Computed values

cubic Zr₃Ag (space group Pm3̄m, No. 221)
functional: r2SCAN+rVV10
modulus of rigidity (G): 20 GPa
Young's modulus: 57 GPa

cubic HfTaNb₂ (space group Fm3̄m, No. 225)
functional: r²SCAN
modulus of rigidity (G): 35 GPa
Young's modulus: 98 GPa

orthorhombic Nd₂CuSbSe₅ (space group Pnma, No. 62)
functional: r2SCAN+rVV10
modulus of rigidity (G): 25 GPa
Young's modulus: 67 GPa

monoclinic BaSr₃Si₂O₈ (space group P2₁, No. 4)
functional: r²SCAN
modulus of rigidity (G): 49 GPa
Young's modulus: 124 GPa

tetragonal Ta₄N₅ (space group I4/m, No. 87)
functional: r²SCAN
modulus of rigidity (G): 182 GPa
Young's modulus: 458 GPa

monoclinic Tl₂In₁₀Sn₃Te₁₉ (space group C2, No. 5)
functional: r2SCAN+rVV10
modulus of rigidity (G): 11 GPa
Young's modulus: 27 GPa

monoclinic Ba₄SrGe₂N₆ (space group Cc, No. 9)
functional: r²SCAN
modulus of rigidity (G): 29 GPa
Young's modulus: 75 GPa

orthorhombic TiNbGe₄ (space group F222, No. 22)
functional: r²SCAN
modulus of rigidity (G): 96 GPa
Young's modulus: 233 GPa